| Formula | System | Functional | Remark | Result |
|---|---|---|---|---|
| clean Al(111) | Cl atom (in Cl2MoO; bonded to Mo, and to Al of the surface) of the adsorbed product of the step MoO2Cl2 → MoOCl2* + O*, coverage = 0.91/nm2 | r2SCAN ΔSCF on r2SCAN+rVV10 geometries | not checked against measurements; the product may have lower forms | Cl 2p3/2 XPS chemical shift referenced to Cl bonded to Mo in the free MoO$_{2}$Cl$_{2}$ molecule after addition of the adsorbate-free surface's work function -3.63 eV; initial-state term of ΔE$_{B}$(Cl 2p3/2) relative to Cl attached to Mo in MoO$_{2}$Cl$_{2}$ gas, after adding the work function Φ of the adsorbate-free surface -1.02 eV; Cl 2p3/2 BE shift due to final-state effects, referenced to Cl bound to Mo in MoO$_{2}$Cl$_{2}$ vapor (WF of the adsorbate-free surface added to the BE) -2.61 eV |
| Si(100)-(2×1), with one H on each dimer atom | Cl atom (bonded to Ta; Cl-Ta 2.25 Å) of intact adsorbed TaCl5, coverage 0.85 per nm² | HSE06 ΔSCF on r2SCAN+rVV10 geometries | not checked against measurements | Cl 2p3/2 core-level shift relative to Cl bonded to Ta in gas-phase TaCl$_{5}$ (heavy-atom neighbor at 2.27 Å) -1.66 eV |
| bare NiSi(010), in the setting Pnma, whose b is the shortest axis | Cl atom (in AlCl2; bonded to Al) of reacted AlMeCl2 (split into AlCl2 (on Ni and Si) and CH3 (on Si)), coverage 0.89 per nm² | RPBE ΔSCF on r2SCAN+rVV10 geometries | not checked against measurements; the thin slab distorts; the surface is metastable, as it has a lower form; other products may be lower | core-level Cl 2p3/2 binding-energy shift (relative to Cl bonded to Al in gaseous AlMeCl2, after adding the adsorbate-free surface's work function) -2.82 eV |
| clean InP(110) | Cl atom (bonded to In of the surface) of reacted Cl2 (split into Cl (on In) and Cl (on P)), coverage = 0.68/nm2 | HSE06 ΔSCF on r2SCAN+rVV10 geometries | not checked against measurements; other products may be lower | Cl 2p3/2 binding energy shift relative to Cl bonded to Cl in gas-phase Cl$_{2}$ -5.43 eV |
| clean AlN(10$\bar{1}$0) | Cl atom (bonded to Al of the surface) of reacted SiH2Cl2 (split into ClH2Si (on Al and N) and Cl (on Al)), coverage = 1.08/nm2 | PBEsol ΔSCF on r2SCAN+rVV10 geometries | not checked against measurements; other products may be lower | Cl 2p3/2 core-level shift with respect to Si-bound Cl in gaseous SiH$_{2}$Cl$_{2}$ -2.23 eV |
| clean Cu(111) | Cl atom (bonded to 3 Cu of the surface) of reacted ClF (split into F (on Cu) and Cl (on Cu)), coverage = 1.14/nm2 | r2SCAN ΔSCF on r2SCAN+rVV10 geometries | not checked against measurements; other products may be lower | Cl 2p3/2 XPS chemical shift referenced to Cl bonded to F in the free ClF molecule after addition of the adsorbate-free surface's work function -6.21 eV; initial-state term of ΔE$_{B}$(Cl 2p3/2) relative to Cl attached to F in ClF gas, after adding the work function Φ of the adsorbate-free surface -1.79 eV; Cl 2p3/2 BE shift due to final-state effects, referenced to Cl bound to F in ClF vapor (WF of the adsorbate-free surface added to the BE) -4.42 eV |
| clean Ir(111) | Cl atom (bonded to Zr) of intact adsorbed ZrCl4, coverage = 0.98/nm2 | r2SCAN ΔSCF on r2SCAN+rVV10 geometries | not checked against measurements | Cl 2p3/2 XPS chemical shift referenced to Cl bonded to Zr in the free ZrCl$_{4}$ molecule after addition of the adsorbate-free surface's work function -2.43 eV; initial-state term of ΔE$_{B}$(Cl 2p3/2) relative to Cl attached to Zr in ZrCl$_{4}$ gas, after adding the work function Φ of the adsorbate-free surface -0.53 eV; Cl 2p3/2 BE shift due to final-state effects, referenced to Cl bound to Zr in ZrCl$_{4}$ vapor (WF of the adsorbate-free surface added to the BE) -1.90 eV |
| α-cristobalite SiO$_{2}$ (101) with silanol number α$_{OH}$ = 4.9 nm⁻² (single silanols) | Cl atom (in Cl3HfOZn; bonded to Hf; one of 3 alike) of the adsorbed product of the step Zn-O-H* + HfCl4 → Zn-O-HfCl3* + HCl (earlier: ZnMe2 binds at O-H and loses Me as CH4, then H2O replaces the grafted group's Me with OH, releasing CH4), coverage = 0.61/nm2 | HSE06 ΔSCF on r2SCAN+rVV10 geometries | not checked against measurements; the product may have lower forms | Cl 2p3/2 core-level shift with respect to Hf-bound Cl in gaseous HfCl$_{4}$ -1.06 eV |
| hydroxylated α-Al2O3(0001), with 15.3 bridging OH per nm² | Cl atom (in Cl2HHfO; bonded to Hf; accepting an H bond from O; Cl-Hf 2.43 Å) of the adsorbed product of the step O-HfCl3* + H2O → O-HfCl2(OH)* + HCl (earlier: HfCl4 binds at O-H and loses Cl as HCl), coverage 0.73 per nm² | HSE06 ΔSCF on r2SCAN+rVV10 geometries | not checked against measurements; the product may have lower forms | Cl 2p3/2 core-level shift with respect to Hf-bound Cl in gaseous HfCl$_{4}$ -3.12 eV |
| clean NiAl(110) | Cl atom (bonded to Al, and to Al of the surface; one of 2 alike) of intact adsorbed AlCl3, coverage = 1.08/nm2 | RPBE ΔSCF on r2SCAN+rVV10 geometries | not checked against measurements | Cl 2p3/2 XPS chemical shift referenced to Cl bonded to Al in the free AlCl$_{3}$ molecule after addition of the adsorbate-free surface's work function -2.80 eV |
| a-HfO$_{2}$ with F coverage of 6.7 nm⁻² | Cl atom (bonded to Hf of the surface) of reacted MoO2Cl2 (split into ClMoO2 (on Hf and O) and Cl (on Hf)), coverage = 0.84/nm2 | HSE06 ΔSCF on r2SCAN+rVV10 geometries | not checked against measurements; one small patch, and a learned potential made the glass; the surface is metastable, as it has a lower form; other products may be lower | Cl 2p3/2 core-level shift with respect to Mo-bound Cl in gaseous MoO$_{2}$Cl$_{2}$ -3.07 eV |
| clean TiN(100) | Cl atom (bonded to Ti, and to Ti of the surface; one of 4 alike) of intact adsorbed TiCl4, coverage = 0.86/nm2 | r2SCAN ΔSCF on r2SCAN+rVV10 geometries | not checked against measurements | Cl 2p3/2 XPS chemical shift referenced to Cl bonded to Ti in the free TiCl$_{4}$ molecule after addition of the adsorbate-free surface's work function -4.13 eV; initial-state term of ΔE$_{B}$(Cl 2p3/2) relative to Cl attached to Ti in TiCl$_{4}$ gas, after adding the work function Φ of the adsorbate-free surface -2.06 eV; Cl 2p3/2 BE shift due to final-state effects, referenced to Cl bound to Ti in TiCl$_{4}$ vapor (WF of the adsorbate-free surface added to the BE) -2.07 eV |
| Ru(0001) with a quarter monolayer of atomic oxygen adsorbed at hcp hollows in a (2×2) arrangement | Cl atom (bonded to Si, and to Ru of the surface; Cl-Si 2.20 Å, Cl-surface Ru 2.56 Å) of intact adsorbed Si2Cl6, coverage = 0.99/nm2 | PBEsol ΔSCF on r2SCAN+rVV10 geometries | not checked against measurements; at best metastable, as a reacted form is lower | Cl 2p3/2 XPS chemical shift referenced to Cl bonded to Si in the free Si$_{2}$Cl$_{6}$ molecule after addition of the adsorbate-free surface's work function -2.09 eV |
| clean Mo(110) | Cl atom (bonded to 3 Mo of the surface; one of 4 alike) of reacted Si2Cl6 (split into 2 × ClSi (on Mo) and 4 × Cl (on Mo)), coverage = 0.89/nm2 | r2SCAN ΔSCF on r2SCAN+rVV10 geometries | not checked against measurements; other products may be lower | Cl 2p3/2 XPS chemical shift referenced to Cl bonded to Si in the free Si$_{2}$Cl$_{6}$ molecule after addition of the adsorbate-free surface's work function -2.58 eV; initial-state term of ΔE$_{B}$(Cl 2p3/2) relative to Cl attached to Si in Si$_{2}$Cl$_{6}$ gas, after adding the work function Φ of the adsorbate-free surface 0.43 eV; Cl 2p3/2 BE shift due to final-state effects, referenced to Cl bound to Si in Si$_{2}$Cl$_{6}$ vapor (WF of the adsorbate-free surface added to the BE) -3.01 eV |
| H/Si$_{0.5}$Ge$_{0.5}$(100)-(2×1) with two H per dimer, one on each atom | Cl atom (bonded to Si of the surface) of reacted Cl2 (split into Cl (on Ge) and Cl (on Si)), coverage = 0.82/nm2 | r2SCAN ΔSCF on r2SCAN+rVV10 geometries | not checked against measurements; one random arrangement of the alloy; other products may be lower | Cl 2p3/2 binding energy shift relative to Cl bonded to Cl in gas-phase Cl$_{2}$ -4.09 eV; initial-state contribution to the Cl 2p3/2 core-level shift relative to Cl bonded to Cl in gas-phase Cl$_{2}$ -1.62 eV; core-hole screening component of the Cl 2p3/2 XPS shift relative to Cl-bonded Cl in gaseous Cl$_{2}$ -2.47 eV |
| hydroxylated ($\bar{1}$11) surface of monoclinic ZrO$_{2}$ with 4.5 bridging OH groups per nm² | Cl atom (bonded to Zr of the surface) of reacted Cl2 (split into Cl (on Zr) and ClHO (with OH from the slab, on Zr)), coverage = 0.75/nm2 | r2SCAN ΔSCF on r2SCAN+rVV10 geometries | not checked against measurements; other products may be lower | Cl 2p3/2 binding energy shift relative to Cl bonded to Cl in gas-phase Cl$_{2}$ -5.32 eV; initial-state contribution to the Cl 2p3/2 core-level shift relative to Cl bonded to Cl in gas-phase Cl$_{2}$ -3.06 eV; core-hole screening component of the Cl 2p3/2 XPS shift relative to Cl-bonded Cl in gaseous Cl$_{2}$ -2.26 eV |